DFT results

RPBE gives C2H2 on clean Ru(0001) (adsorbed without dissociation, 0.99/nm²) a closest bonding distance of adsorbate C to surface Ru of 2.16 Å. RPBE predicts that the C2H4/RuAl(110) adsorption system with a bare substrate (adsorbed without dissociation, 1.00/nm²) has a closest bonding distance of adsorbate C to surface Ru of 2.26 Å.